First-principles data

## Al6 Co1 Zn2 in No. 189
r2SCAN results
atomic volume: 14.7 Å^3/atom

## B1 Zr2 in No. 12
r2SCAN results
atomic volume: 16.9 Å^3/atom

## Ga2 Ir1 Mg1 Sr2 in No. 72
r2SCAN results
atomic volume: 25.1 Å^3/atom

## Cl8 Na2 Np1 Pu1 in No. 10
r²SCAN+rVV10 results
atomic volume: 28.2 Å^3/atom